DFT results

gas-phase dissociative electron attachment e⁻ + InMe2(GeH3) → InMe2 + GeH3⁻ / ωB97M-V//ωB97X-D3(BJ) (remark: not checked against measurements) / thermochemical threshold energy at 0 K 0.98 eV
polar dissociation of an isolated FeBr(CO)4 molecule to FeBr(CO)3⁻ and CO⁺ by electron impact / r2SCAN-D4//ωB97X-D3(BJ) (remark: not checked against measurements; the double hybrid and the other functionals disagree) / thermochemical threshold energy at 0 K 12.17 eV